{"compound": "AuTe₂F", "space_group": "Cm", "system": "(20-1) face, outermost layer Te, subsurface Au and, on the other side, outermost layer F, subsurface Te", "method": "r²SCAN+rVV10", "mean surface energy γ [J m⁻²]": 0.67, "half the trace of the mean surface stress tensor (tensile positive) [N/m]": 0.1}
{"compound": "CuNiS₂", "space_group": "Cmc2₁", "system": "(021) face, outermost layer S, subsurface Cu and, on the other side, outermost layer Cu, subsurface S", "method": "r2SCAN", "mean surface energy γ [J m⁻²]": 0.55, "half the trace of the mean surface stress tensor (tensile positive) [N/m]": 0.0}
{"compound": "Ag₂Al₂Te₃Se", "space_group": "C2", "system": "(20-1) face, outermost layer Te, subsurface Al and, on the other side, outermost layer Ag, subsurface Se", "method": "r²SCAN+rVV10", "mean surface energy γ [J m⁻²]": 0.49, "half the trace of the mean surface stress tensor (tensile positive) [N/m]": -0.1}
{"compound": "DyCu₂Ge₂", "space_group": "I4/mmm", "system": "(001) face, outermost layer Dy, subsurface Ge and, on the other side, outermost layer Ge, subsurface 2 Cu", "method": "r2SCAN", "mean surface energy γ [J m⁻²]": 1.58, "half the trace of the mean surface stress tensor (tensile positive) [N/m]": -0.4}
{"compound": "Mg₄CuGa", "space_group": "I422", "system": "(101) face, outermost layer Mg, subsurface Ga and, on the other side, outermost layer Mg, subsurface Cu", "method": "r2SCAN", "mean surface energy γ [J m⁻²]": 0.89, "half the trace of the mean surface stress tensor (tensile positive) [N/m]": 1.1}
{"compound": "Cu2NiMn3O8", "space_group": "R-3m", "system": "(01-12) surface, ending in 2 O over NiMn and, on the other side, ending in Cu over Mn2O4", "method": "r2SCAN", "mean surface energy γ [J m⁻²]": 1.05, "half the trace of the mean surface stress tensor (tensile positive) [N/m]": 1.2}
{"compound": "LuIr₃B₂", "space_group": "P6/mmm", "system": "(0001) face, outermost layer LuB₂, subsurface 3 Ir and, on the other side, outermost layer 3 Ir, subsurface LuB₂", "method": "r2SCAN", "mean surface energy γ [J m⁻²]": 2.42, "half the trace of the mean surface stress tensor (tensile positive) [N/m]": 2.9}
{"compound": "Ge₃Te₂Se", "space_group": "P3m1", "system": "(10-10) face, outermost layer half a plane of GeTe, subsurface GeTe and, on the other side, outermost layer half a plane of GeTe, subsurface GeSe", "method": "r²SCAN+rVV10", "mean surface energy γ [J m⁻²]": 0.52, "half the trace of the mean surface stress tensor (tensile positive) [N/m]": 0.4}
{"compound": "Li2Sm2Ge3", "space_group": "Cmcm", "system": "(010) surface, ending in 2 Li over Ge and, on the other side, ending in Sm over 2 Ge", "method": "r2SCAN", "mean surface energy γ [J m⁻²]": 1.25, "half the trace of the mean surface stress tensor (tensile positive) [N/m]": 0.6}
{"compound": "SrAuZn2Al", "space_group": "Imm2", "system": "(011) surface, ending in Sr over Al and, on the other side, ending in Zn over Zn and Au", "method": "r2SCAN", "mean surface energy γ [J m⁻²]": 0.99, "half the trace of the mean surface stress tensor (tensile positive) [N/m]": -0.3}
{"compound": "Cu₂HgGeTe₂Se₂", "space_group": "C2", "system": "(110) face, outermost layer Hg, subsurface Te and, on the other side, outermost layer Se, subsurface Cu", "method": "r²SCAN+rVV10", "mean surface energy γ [J m⁻²]": 0.57, "half the trace of the mean surface stress tensor (tensile positive) [N/m]": 0.7}
{"compound": "ThAu₂Si₂", "space_group": "I4/mmm", "system": "(101) face, outermost layer Au, subsurface Si and, on the other side, outermost layer Th, subsurface Au", "method": "r2SCAN", "mean surface energy γ [J m⁻²]": 1.20, "half the trace of the mean surface stress tensor (tensile positive) [N/m]": 1.5}
{"compound": "Ca₂ScMoO₆", "space_group": "P2₁/c", "system": "(001) face, outermost layer 2 O, subsurface ScMo and, on the other side, outermost layer Ca₂O₂, subsurface 2 O", "method": "r²SCAN+U", "mean surface energy γ [J m⁻²]": 1.24, "half the trace of the mean surface stress tensor (tensile positive) [N/m]": -0.2}
{"compound": "HoPd2Sn", "space_group": "Fm-3m", "system": "(100) surface, ending in HoSn over 2 Pd and, on the other side, ending in 2 Pd over HoSn", "method": "r2SCAN", "mean surface energy γ [J m⁻²]": 1.30, "half the trace of the mean surface stress tensor (tensile positive) [N/m]": 1.5}
{"compound": "Cu₁₀Hg₃Zn₂Sn₅S₂₀", "space_group": "C2", "system": "(001) face, outermost layer half a plane of Hg, subsurface S, Cu, S, Sn, S, Cu, S, Hg, S, Cu, S, Sn and S", "method": "r2SCAN", "mean surface energy γ [J m⁻²]": 0.44, "half the trace of the mean surface stress tensor (tensile positive) [N/m]": -0.1}
{"compound": "FeCoB", "space_group": "Fmmm", "system": "(001) face, outermost layer Co, subsurface 2 B and, on the other side, outermost layer 2 Fe, subsurface Co", "method": "r2SCAN", "mean surface energy γ [J m⁻²]": 3.16, "half the trace of the mean surface stress tensor (tensile positive) [N/m]": 2.4}
{"compound": "AgCuAl₂Se₄", "space_group": "I-42m", "system": "(103) face, outermost layer half a plane of Ag, subsurface Se", "method": "r2SCAN", "mean surface energy γ [J m⁻²]": 0.41, "half the trace of the mean surface stress tensor (tensile positive) [N/m]": 0.7}
{"compound": "V₆CrMn", "space_group": "Amm2", "system": "(011) face, outermost layer VMn, subsurface VCr and, on the other side, outermost layer 2 V, subsurface 2 V and VCr", "method": "r2SCAN", "mean surface energy γ [J m⁻²]": 2.68, "half the trace of the mean surface stress tensor (tensile positive) [N/m]": 0.4}
{"compound": "Na4Si23", "space_group": "Pm-3n", "system": "(100) surface, ending in Na (out of Na3Si6) over 2 Si and, on the other side, ending in Na2Si6 (out of Na3Si6) over 2 Si", "method": "r2SCAN", "mean surface energy γ [J m⁻²]": 0.84, "half the trace of the mean surface stress tensor (tensile positive) [N/m]": -0.3}
{"compound": "Mg₄IrPdSi₂", "space_group": "P-6m2", "system": "(10-10) face, outermost layer 2 Si, subsurface Mg₂Ir and, on the other side, outermost layer Mg₂Pd, subsurface Mg₂Ir", "method": "r2SCAN", "mean surface energy γ [J m⁻²]": 1.48, "half the trace of the mean surface stress tensor (tensile positive) [N/m]": 1.5}
{"compound": "MgCd2ZnSe4", "space_group": "I-4", "system": "(001) surface, ending in Mg (out of MgCd) over 2 Se and, on the other side, ending in Cd (out of MgCd) over 2 Se", "method": "r²SCAN+rVV10", "mean surface energy γ [J m⁻²]": 0.75, "E − E_VBM of occupied surface states [eV]": 0.61, "half the trace of the mean surface stress tensor (tensile positive) [N/m]": -0.4}
{"compound": "TiFe", "space_group": "Pm-3m", "system": "(100) face, outermost layer Ti, subsurface Fe and, on the other side, outermost layer Fe, subsurface Ti", "method": "r2SCAN", "mean surface energy γ [J m⁻²]": 3.45, "half the trace of the mean surface stress tensor (tensile positive) [N/m]": 2.2}
{"compound": "HoPdIn", "space_group": "P-62m", "system": "(10-10) face, outermost layer HoPdIn, subsurface In and, on the other side, outermost layer In, subsurface Pd", "method": "r2SCAN", "mean surface energy γ [J m⁻²]": 1.34, "half the trace of the mean surface stress tensor (tensile positive) [N/m]": 1.1}
{"compound": "Zn₂GeSiAs₄", "space_group": "I-4", "system": "(001) face, outermost layer half a plane of As, subsurface ZnSi and, on the other side, outermost layer half a plane of As, subsurface ZnGe", "method": "r2SCAN", "mean surface energy γ [J m⁻²]": 0.92, "bulk CBM minus lowest unoccupied surface-state energy [eV]": 0.30, "half the trace of the mean surface stress tensor (tensile positive) [N/m]": 1.0}
{"compound": "Mn₃NiIr₄", "space_group": "Pmmm", "system": "(010) face, outermost layer MnNiIr₂, subsurface Mn₂Ir₂ and, on the other side, outermost layer Mn₂Ir₂, subsurface MnNiIr₂", "method": "r2SCAN", "mean surface energy γ [J m⁻²]": 2.81, "half the trace of the mean surface stress tensor (tensile positive) [N/m]": 2.0}
{"compound": "Ca₄Rh₃H₁₂", "space_group": "Im-3m", "system": "(211) face, outermost layer H, subsurface half a plane of H and Ca₂RhH₂ and, on the other side, outermost layer half a plane of H, subsurface Ca₂Rh₂, H, 4 H and Ca₂RhH₂", "method": "r2SCAN", "mean surface energy γ [J m⁻²]": 1.04, "half the trace of the mean surface stress tensor (tensile positive) [N/m]": 0.9}
{"compound": "BaZn₅", "space_group": "Cmcm", "system": "(110) face, outermost layer Zn, subsurface Zn and, on the other side, outermost layer Ba, subsurface 2 Zn", "method": "r2SCAN", "mean surface energy γ [J m⁻²]": 0.76, "half the trace of the mean surface stress tensor (tensile positive) [N/m]": 0.9}
{"compound": "NdFe₄Al₈", "space_group": "I4/mmm", "system": "(110) face, outermost layer 2 Al, subsurface 2 Al and 2 Fe and, on the other side, outermost layer NdFe₂, subsurface 2 Al", "method": "r2SCAN", "mean surface energy γ [J m⁻²]": 1.88, "half the trace of the mean surface stress tensor (tensile positive) [N/m]": 0.9}
{"compound": "ZrRuSi", "space_group": "P-62m", "system": "(0001) surface, ending in Zr3Si over Ru3Si2 and, on the other side, ending in Ru3Si2 over Zr3Si", "method": "r2SCAN", "mean surface energy γ [J m⁻²]": 2.66, "half the trace of the mean surface stress tensor (tensile positive) [N/m]": 1.7}
{"compound": "MgTiIrAl", "space_group": "F-43m", "system": "(111) face, outermost layer Mg, subsurface Al and, on the other side, outermost layer Ti, subsurface Ir", "method": "r2SCAN", "mean surface energy γ [J m⁻²]": 2.00, "half the trace of the mean surface stress tensor (tensile positive) [N/m]": 3.1}
{"compound": "Bi2IrO6", "space_group": "Pc", "system": "(100) surface, ending in half a plane of O over Bi and, on the other side, ending in half a plane of O over O and Ir", "method": "r2SCAN", "mean surface energy γ [J m⁻²]": 1.04, "half the trace of the mean surface stress tensor (tensile positive) [N/m]": -0.3}
{"compound": "La5Sn2O12", "space_group": "C2/m", "system": "(100) surface, ending in half a plane of O over 2 O and 2 La and, on the other side, ending in half a plane of O over LaSn2O4", "method": "r2SCAN", "mean surface energy γ [J m⁻²]": 0.95, "half the trace of the mean surface stress tensor (tensile positive) [N/m]": 1.1}